Crystal; System; Functional; Remark; Result
2×1-reconstructed Si(001) with a single atomic layer of Ge at the surface, otherwise H-saturated; "reaction SiHCl* → Si* + HCl(g) (elimination from an adsorbed fragment; the group's Cl leaves with one of its own H atoms) bridging neighbouring atoms of two dimers in one row (Ge and Ge), 2.36 nm² surface cell"; r²SCAN+rVV10; -; "zero-point correction to the activation barrier -0.09 eV; change in the reaction energy on including ZPE, with the products fully separated -0.07 eV"
fluorinated (-111) surface of monoclinic ZrO2 with 18.0 F atoms per nm²; "ligand transfer F* + BCl3 → Cl* + BFCl2, which hands Cl to a top Zr atom (originally bonded to 5 F and 3 O; already with 2 Cl in place of as many F), 1.33 nm² surface cell"; r²SCAN+rVV10; "the starting surface has a lower form; the surface is metastable, as it has a lower form"; "zero-point vibrational energy correction to the barrier from the adsorbed state 0.00 eV; difference in zero-point vibrational energy between the transition state and the separated reactants 0.02 eV; zero-point energy correction to the pre-reaction adsorption energy 0.02 eV"
H-ended Ge(111), one H bonded to each top-layer Ge atom; reaction Ge-H* + HfCl4 → Ge-HfCl3* + HCl (ligand exchange on a hydrogen-ended surface), 1.25 nm² surface cell; r²SCAN+rVV10; -; "zero-point correction to Ea from the adsorbed state -0.06 eV; change in the transition-state energy on including ZPE, versus separated reactants -0.05 eV; ΔZPE_ads before reaction 0.00 eV; ZPE contribution to the overall reaction energy, with reactants and products both at infinite separation -0.03 eV"
OH-terminated α-cristobalite SiO2(101), 4.9 single SiOH/nm²; reaction O-H* + HfI4 → O-HfI3* + HI (first ligand exchange), 1.63 nm² surface cell; r²SCAN+rVV10; -; "zero-point correction to Ea from the adsorbed state -0.12 eV; change in the transition-state energy on including ZPE, versus separated reactants -0.11 eV; ΔZPE_ads before reaction 0.02 eV; ZPE contribution to the overall reaction energy, with reactants and products both at infinite separation -0.16 eV"
chlorinated rutile TiO2(110), with 2.6 terminal Cl and 2.6 bridging Cl per nm²; etch step *TiCl2 + *O + HF(g) + H2O(g) → *TiCl2-F + *O-H + H2O(g) (HF splitting its H-F bond over TiCl2 and O, with H2O as the proton's relay), at a site where one Ti atom starts bonded to O at 1.83, O at 1.84, O at 1.96, O at 2.01, Cl at 2.47, Cl at 2.50 Å, 1.15 nm² cell; r²SCAN+rVV10; "includes the strain of a crowded layer; sensitive to the slab's thickness; the saddle covers only a later part of the step"; "zero-point vibrational energy correction to the barrier from the adsorbed state 0.00 eV; difference in zero-point vibrational energy between the transition state and the separated reactants 0.16 eV"
β-ZrF4 (100) surface; ligand transfer F* + AlCl(CH3)2 → CH3* + AlFCl(CH3), which hands CH3 to a top Zr atom (originally bonded to 6 F), 1.54 nm² surface cell; r²SCAN+rVV10; -; "zero-point vibrational energy correction to the barrier from the adsorbed state -0.02 eV; difference in zero-point vibrational energy between the transition state and the separated reactants 0.04 eV; zero-point energy correction to the pre-reaction adsorption energy 0.06 eV; ZPE(separated products) − ZPE(separated reactants) -0.02 eV"
Cl/Si(001)-(2×1) with ε∥ = −3.0%; "reaction GeH4(g) + Cl* → H* + GeH3Cl(g) (exchange with a surface group; the two bonds swap partners) at a surface Si atom, 2.22 nm² surface cell"; r²SCAN+rVV10; -; "zero-point correction to Ea from the adsorbed state 0.00 eV; change in the transition-state energy on including ZPE, versus separated reactants 0.02 eV; ΔZPE_ads before reaction 0.02 eV; ZPE contribution to the overall reaction energy, with reactants and products both at infinite separation 0.03 eV"
otherwise clean Si(001)-2×1 with one Ga atom in the nearest top site of the same kind that isn't bonded to the site; reaction Cl* + H* → HCl(g) (recombinative desorption) at neighbouring atoms of two dimers in one row (Si-Cl and Si-H), 2.36 nm² surface cell; r²SCAN+rVV10; the saddle may be that of another motion; zero-point correction to the activation barrier -0.06 eV
bare HfO2(-111) in the monoclinic phase; reaction SiMe3(NMe2) → SiMe3* + NMe2* (dissociative adsorption), 1.31 nm² surface cell; r²SCAN+rVV10; -; "zero-point correction to Ea from the adsorbed state -0.02 eV; change in the transition-state energy on including ZPE, versus separated reactants -0.02 eV; ΔZPE_ads before reaction -0.01 eV; zero-point vibrational energy (ZPVE) correction to the reaction energy of the product relative to the separated reactants 0.00 eV"
bare amorphous InGaZnO4; "reaction Hf(NMe2)3* → Hf(NMe2)2* + NMe2* (further dissociation; following Hf(NMe2)4 → Hf(NMe2)3* + NMe2*; the grafted Hf is bonded to two O of the surface), 1.16 nm² cell"; r²SCAN+rVV10; "one patch of a glass that a learned potential made; other bonds change too"; zero-point correction to the activation barrier (from an intermediate) -0.01 eV
clean Si(001)-(2×1) with one P substituted at the closest like top-layer site that is not bonded to the reaction site; reaction SiH4(g) → SiH3* + H* (dissociative adsorption) at the two atoms of one dimer (bare Si and bare Si), 2.36 nm² surface cell; r²SCAN+rVV10; -; "zero-point correction to Ea from the adsorbed state -0.02 eV; change in the transition-state energy on including ZPE, versus separated reactants 0.02 eV; ΔZPE_ads before reaction 0.04 eV; zero-point vibrational energy (ZPVE) correction to the reaction energy of the product relative to the separated reactants 0.06 eV"
H-covered Si(001)-2×1, strained by +1.5% in its plane; "reaction C (second layer) + Si (top layer) → C (top layer) + Si (second layer) (direct exchange between the top two layers; the two bonded atoms swap places directly, with no adatom or vacancy to help), 2.44 nm² cell"; r²SCAN+rVV10; -; "zero-point correction to the activation barrier -0.04 eV; ΔZPE of reaction 0.09 eV"
bare GaN(10-10) slab; "etch step *NH + HBr(g) → Br (on 1 Ga) + *NH-H (HBr splitting its H-Br bond; once the site has reacted with 1 HBr), 0.99 nm² surface cell"; r²SCAN+rVV10; -; "ZPE(TS) − ZPE(adsorbed reactant) -0.07 eV; transition-state ZPVE relative to that of the separated reactants -0.03 eV; ZPE correction to E_ads (before reaction) 0.04 eV; change in zero-point energy from the separated reactants to the product 0.16 eV"
Ru(0001) with 8.9 F per nm² on its terrace; etch step *RuO + *F → RuOF(g) (the Ru is an adatom, and takes F from the terrace), 1.01 nm² cell; r²SCAN+rVV10; a structure isn't fully relaxed; ZPVE correction to the energy barrier measured from the first point of the pathway -0.01 eV
Nb(110) with its terrace covered by 7.3 F per nm²; etch step *NbF4 + *F → NbF5(g) (the Nb is an adatom, and takes F from the terrace), 1.23 nm² surface cell; r²SCAN+rVV10; -; "zero-point correction to the activation barrier -0.03 eV; ZPE correction to the reaction energy with products fully separated -0.01 eV"
AlN(10-10) with Al-NH2 and N-H surface groups, one on each top Al and N atom; reaction N-H* + MgCp2 → N-Mg(C5H5)* + CpH (first ligand exchange), 0.93 nm² surface cell; r²SCAN+rVV10; -; "zero-point correction to Ea from the adsorbed state -0.11 eV; change in the transition-state energy on including ZPE, versus separated reactants -0.08 eV; ΔZPE_ads before reaction 0.04 eV; ZPE contribution to the overall reaction energy, with reactants and products both at infinite separation -0.03 eV"